| Formula | Space group | Case | Functional | Remark | Isotropic ¹¹B hyperfine coupling a [MHz] | Axial ¹¹B hyperfine coupling b (A∥ = a + 2b) [MHz] | Quadrupole coupling eQVzz/h of ¹¹B [MHz] | Net spin on the atom (in its Voronoi cell) [electrons] |
|---|---|---|---|---|---|---|---|---|
| h-BN | P63/mmc | C on N's site next to a vacancy of B, at the measured lattice, charge -1, spin 1/2, about C1 symmetry, nucleus: B with 3 N at 1.46 to 1.59 Å, 3.06 Å from the atom with the most spin | DD-PBE0 on HSE06 geometries | a lower, rearranged state exists | -1.51 | -0.85 | 3.23 | 0.018 |